the aqueous cleavage of the As-O bond of As(OH)2-OAs(OH)2 (a cluster model of the native oxide of a III-V compound of As) by F⁻ (3 added explicit waters, c(etchant) = 1 mol/L, along the associative path) was studied in LC-ωPBE-D3(BJ)/SMD//B3LYP-D4 (remark: this method missed its lab check), where its Gibbs free energy barrier at 25 °C (largest rise from the reactants or any preceding minimum) equals 67.7 kJ mol⁻¹ and its log10 of the Eyring rate constant per bond (s⁻¹) at 25 °C and 1 M etchant equals 0.9.
the P-O bond-breaking step in PSG wet etching by aqueous OH⁻ (cluster model PO(OH)2-OSi(OH)3) (3 more waters included explicitly, 1 mol dm⁻³ etchant, proceeds directly with no adduct) was studied in LC-ωPBE-D3(BJ)/SMD//B3LYP-D4 (remark: this method missed its lab check), where its Gibbs free energy of association of the separated reactants into the reactant complex at 25 °C equals -89.6 kJ mol⁻¹, its Gibbs energy of the transition state relative to the separated reactants (P-O forms, P-O breaks and H transfer, 25 °C) equals 48.8 kJ/mol and its free energy of the product complex with respect to the isolated reactants at 25 °C equals -85.8 kJ mol⁻¹.
Within PBE0-D3(BJ)//ωB97X-D3(BJ), the gas-phase ion-pair formation e⁻ + IrF → Ir⁺ + F⁻ + e⁻ (remark: not checked against measurements; includes a large, rough spin-orbit shift; a ground state's spin is unsure) is found to have a thermodynamic energy threshold E_thr at 0 K of 9.58 eV.
Within RPBE on rescaled rev-vdW-DF2 geometries, a substitutional I atom in the top layer of Ru(10-10) (I shifts off the site during geometry optimization) (remark: the same calculation in rev-vdW-DF2 missed its lab check on pure metals; metastable, as the impurity lies lower away from the site) is found to have a formation energy of substitutional I on the Ru site relative to HI(g) − 1/2 H2(g) and Ru(s) of -0.63 eV and a ΔE_seg (this site minus the equivalent site at 4.6 Å depth) of -4.87 eV.
tetragonal Ba-Pb compound Ba5Pb3 [I4/mcm] (after r2SCAN structural relaxation) was studied in r2SCAN + Boltzmann transport with a constant mean free path (remark: not checked against measurements; the structure isn't fully relaxed; its Fermi surface is small, so slight doping could change this greatly), where its transverse ordinary magnetoresistance Δρ/ρ0 (three-axis mean, B × mean free path = 100 T·nm) equals 1.8 %, its transverse ordinary magnetoresistance Δρ/ρ0 (three-axis mean, B × mean free path = 1000 T·nm) equals 95 %, its three-axis-averaged longitudinal orbital magnetoresistance at Bλ = 100 T·nm equals 0.15 % and its three-axis-averaged longitudinal orbital magnetoresistance at Bλ = 1000 T·nm equals 2.2 %.
The initial uptake of MoO2Cl2 after the inhibitor 3-hexyne (100 Pa; a full layer wherever it stays) on a-MoO3 (4.1 OH/nm², model of Mo native oxide) vs. a-HfO2 (6.7 OH/nm²) (p_precursor = 10 Pa) was studied in transition-state theory on optB88-vdW//r2SCAN+rVV10 (no better than guessing on published processes) (remark: r2SCAN+rVV10 missed its lab check on sticking probabilities; first steps on ideal surfaces, not a film's selectivity; one patch of a glass that a learned potential made; the limits are for a further step that takes 1 s or no time; this approach missed its lab check on selectivity; uptake on oxidised Mo is rough), where its lower limit of log10(uptake rate on oxidized Mo / uptake rate on HfO2) at 400 °C equals -5.2, its lower limit of log10(uptake rate on oxidized Mo / uptake rate on HfO2) at 550 °C equals -4.9, its upper limit of the common logarithm of the ratio of the uptake rate on oxidized molybdenum to that on HfO2 at 400 °C equals -2.0 and its upper limit of the common logarithm of the ratio of the uptake rate on oxidized molybdenum to that on HfO2 at 550 °C equals -2.3.
Within DD-r2SCAN, Cr on Si's site in Si2N2O [Cmc21] (in its lowest form at each charge) (remark: the supercell may bias an open shell's anisotropy; not checked against measurements) is found to have a sensitivity of the defect formation energy to biaxial tensile strain in the (001) plane, charge state -2, electron chemical potential at the VBM of -286 meV/% and a strain derivative of the defect formation energy under uniaxial tension along [100], charge state -2, Fermi level at the VBM of -152 meV/%.
Within r2SCAN+rVV10, a full inhibitor layer of pivalic acid (bound by tBuCOOH + OH* → C5H9O2* + H2O) on amorphous SiO2 with 4.1 OH/nm² (1.45 nm² supercell, coverage of 2.8 molecules/nm²) (remark: one patch of a glass that a learned potential made; the slab has a lower form) is found to have an absolute energy of the slab's highest occupied level (vs. vacuum) of -6.45 eV and a slab CBM vs. vacuum of -1.15 eV.
Within PBEsol on rescaled r2SCAN geometries, Br bound to the Si vacancy in orthorhombic titanium silicide (TiSi2) [Fddd] (Br adjacent to 5 Ti and 9 Si) (remark: not checked against measurements) is found to have an interstitial Br–vacancy binding energy without zero-point correction (positive = attractive) of 5.29 eV and a vacancy trap binding energy for the bromine interstitial (attraction positive, r2SCAN ZPVE included) of 5.28 eV.
An O atom (bonded to 4 Zn; 3.78 Å from the defect) at an O vacancy holding one H (charge -1; as H on metal; the missing O was bonded to 2 Ga and 2 Zn; nearest metals Ga at 1.3 Å, Zn at 1.8 Å, Zn at 2.0 Å, Zn at 3.1 Å and Ga at 3.6 Å) in non-crystalline In–Ga–Zn oxide with [In]:[Ga]:[Zn] = 1:3:6 was studied in DFT (r2SCAN) (remark: not checked against measurements; a learned potential made the glass; metals trap two of the electrons, and in HSE06 such forms are almost never as stable as charge +1; includes a lasting rearrangement of the glass; without the cell's charged background, about 0.2 eV higher per unit of positive charge; with the core hole its sign may differ), where its O 1s XPS binding energy shift (initial-state approximation) referenced to the mean of all O sites in the defect-free film equals -0.03 eV and its initial-state oxygen 1s core-electron binding energy minus that of the same atom without the defect equals -0.19 eV.
Within LDA on r2SCAN+rVV10 geometries, a slab model of the orthorhombic Pca21 ZrO2 (011) surface (free-standing, 4 cation layers) (P along c, adsorption of 1 OH⁻ on the P+ surface and 1 H⁺ on the P− surface per 38 Å²) (remark: not checked against measurements) is found to have a surface energy per unit area (mean of both faces, relative to the crystal and free H2O at 0 K) of 1.11 J m-2, an energy measured from the monoclinic (P21/c) bulk and a reservoir of free H2O at 0 K of 695.2 meV per cation and a parent-crystal ΔE vs. bulk monoclinic (P21/c) of 40.1 meV per cation.
Titanium at the gallium position (Ti_{Ga}) in wurtzite GaN [P63mc] (charge 0, spin 1/2, about Cs symmetry, nucleus: Ti with 4 N at 1.99 to 2.04 Å, part of the defect and with the most spin) was studied in DD-PBE0 on HSE06 geometries (remark: transition-metal guests' couplings missed their lab check; much of the isotropic part may be the PAW potential's error; the orbital term is left out, and may be large), where its ⁴⁷Ti isotropic hyperfine coupling constant equals 33.9 MHz.
the aqueous conversion of [Cu(N2H4)(H2O)5]²⁺ (octahedral, doublet, ligand bound by 1 amine N) to [Cu(N2H4)(H2O)3]²⁺ (square planar, doublet, ligand bound by 1 amine N) (balanced by liquid water; ligand, in any protonation state: hydrazine) was studied in r2SCAN-D4/SMD//B3LYP-D4 with no outer waters (remark: not checked against measurements), where its standard Gibbs energy difference (products − reactants) at 25 °C equals 21.3 kJ mol⁻¹.
Within harmonic transition-state theory on RPBE//rev-vdW-DF2, the dissociation of adsorbed MoO2Cl2 into adsorbed MoO2Cl and Cl on Mo/N-terminated β-Mo2N(001) (remark: it probably has a faster way to split) is found to have a log10 of the forward rate constant in s⁻¹ at 200 °C of 9.2, a log10 of the forward rate constant in s⁻¹ at 300 °C of 9.8, a log10 of the forward rate constant in s⁻¹ at 400 °C of 10.3, a log10(k_rev/s⁻¹) at 300 °C, per site at unit coverages of 11.7 and a log10 of the reactive sticking coefficient at 300 °C of 0.0.
conversion of the ring species cyclo[CCCHCHCH]* to cyclo[CCCCHCH]* with release of H* onto Al/Ir-terminated IrAl(110) was studied in harmonic transition-state theory on r2SCAN+rVV10//rev-vdW-DF2 (remark: the same calculation in rev-vdW-DF2 missed its lab check on barriers), where its log10 of the forward rate constant in s⁻¹ at 200 °C equals -3.1, its log10 of the forward rate constant in s⁻¹ at 300 °C equals -0.4, its log10 of the forward rate constant in s⁻¹ at 400 °C equals 1.5 and its log10(k_rev/s⁻¹) at 300 °C, per site at unit coverages equals 8.7.
Within rev-vdW-DF2, the reaction Mo(PhEt)2* → Mo(cyclo[C(CHCH3)CHCHCHCHCH])(PhEt)* + H* on Mo(110) precovered with 9.1 H per nm² (1.75 nm² cell, PhEt: ethylbenzene) (remark: this method missed its lab check on clean surfaces' barriers; any barrier to entering the layer is left out) is found to have a TS energy vs. gas-phase reactant of -1.62 eV.